First-principles data

At the r2SCAN+U+rVV10 level, Cs2CdCrCl6 in I4/mmm shows a mean Bader basin volume (Cs) of 35.6 Å³, a mean Bader basin volume (Cd) of 15.7 Å³, a mean Bader basin volume (Cr) of 11.5 Å³ and a mean Bader basin volume (Cl) of 29.2 Å³. At the DFT-r2SCAN level, Mn4Ir7Ge6 in Im-3m shows a mean Bader basin volume (Mn) of 11.1 Å³, a mean Bader basin volume (Ir) of 18.7 Å³ and a mean Bader basin volume (Ge) of 14.0 Å³. According to DFT-r2SCAN, orthorhombic V2CuGa in Pmmm has a mean Bader basin volume (V) of 11.6 Å³, a mean Bader basin volume (Cu) of 14.5 Å³ and a mean Bader basin volume (Ga) of 15.8 Å³. According to DFT-r2SCAN, hexagonal YbMnGe in P-62m has a mean Bader basin volume (Yb) of 16.4 Å³, a mean Bader basin volume (Mn) of 16.5 Å³ and a mean Bader basin volume (Ge) of 26.8 Å³. According to r2SCAN+U, monoclinic Li4CuWO6 in C2 has a mean Bader basin volume (Li) of 2.9 Å³, a mean Bader basin volume (Cu) of 8.6 Å³, a mean Bader basin volume (W) of 8.3 Å³ and a mean Bader basin volume (O) of 13.3 Å³. According to r2SCAN+rVV10, monoclinic K3NpV2Se6 in C2/m has a mean Bader basin volume (K) of 20.8 Å³, a mean Bader basin volume (Np) of 20.4 Å³, a mean Bader basin volume (V) of 11.7 Å³ and a mean Bader basin volume (Se) of 33.1 Å³. At the r2SCAN+U level, tetragonal Mg14CoVO16 in P4/mmm shows a mean Bader basin volume (Mg) of 4.5 Å³, a mean Bader basin volume (Co) of 8.8 Å³, a mean Bader basin volume (V) of 9.3 Å³ and a mean Bader basin volume (O) of 13.7 Å³. According to DFT-r2SCAN, tetragonal Nb6NiPd in I4/mmm has a mean Bader basin volume (Nb) of 16.4 Å³, a mean Bader basin volume (Ni) of 16.0 Å³ and a mean Bader basin volume (Pd) of 19.5 Å³. According to DFT-r2SCAN, tetragonal ZrNi5P in P4/mmm has a mean Bader basin volume (Zr) of 12.1 Å³, a mean Bader basin volume (Ni) of 12.3 Å³ and a mean Bader basin volume (P) of 13.1 Å³. According to DFT-r2SCAN, monoclinic BaSrLaBiO6 in Pc has a mean Bader basin volume (Ba) of 23.8 Å³, a mean Bader basin volume (Sr) of 16.0 Å³, a mean Bader basin volume (La) of 19.6 Å³, a mean Bader basin volume (Bi) of 12.6 Å³ and a mean Bader basin volume (O) of 15.3 Å³. At the DFT-r2SCAN level, CaAg6Au6 in Immm shows a mean Bader basin volume (Ca) of 15.0 Å³, a mean Bader basin volume (Ag) of 18.4 Å³ and a mean Bader basin volume (Au) of 20.5 Å³. At the DFT-r2SCAN level, In5Al in P4/mmm shows a mean Bader basin volume (In) of 25.7 Å³ and a mean Bader basin volume (Al) of 19.2 Å³.